Computed values

Within HSE06+D3, ordered CuIn₀.₅Ga₀.₅Te₂ (space group I-4, #82) is found to have a net magnetic moment μ of 0.00 Bohr magnetons per atom.
Within r2SCAN, Sc₃MgRu₂ (space group P4/mmm, #123) is found to have a net magnetic moment μ of 0.00 Bohr magnetons per atom.
BaPb2(SO4)3 (space group P1) was studied in r2SCAN, where its net magnetic moment μ equals 0.00 Bohr magnetons per atom.
NiAs-type nickel antimonide was studied in revTPSS, where its net magnetic moment μ equals 0.00 Bohr magnetons per atom.
rubidium carbonate (space group P2₁/c, #14) was studied in r2SCAN, where its net magnetic moment μ equals 0.00 Bohr magnetons per atom.
3R-Pr₅Ni₁₉ was studied in r2SCAN (remark: 4f moments left out; the magnetic order is undecided), where its net magnetic moment μ equals 0.21 Bohr magnetons per atom.
W₃₁Rh (space group Fm-3m, #225) was studied in r2SCAN, where its net magnetic moment μ equals 0.00 Bohr magnetons per atom.
Within r2SCAN, Ir₃Se₈ (space group R-3, #148) is found to have a net magnetic moment μ of 0.00 Bohr magnetons per atom.
KCaAs (space group P4/nmm, #129) was studied in r2SCAN, where its net magnetic moment μ equals 0.00 Bohr magnetons per atom.
CaHg7Zn8S16 (space group P1) was studied in r²SCANh, where its net magnetic moment μ equals 0.00 Bohr magnetons per atom.
AlTeI (space group Pnma) was studied in HSE06, where its net magnetic moment μ equals 0.00 Bohr magnetons per atom.
Within r²SCAN+rVV10, Dy₃NSe₃ (space group Pnma, #62) (remark: 4f moments left out) is found to have a net magnetic moment μ of 0.00 Bohr magnetons per atom.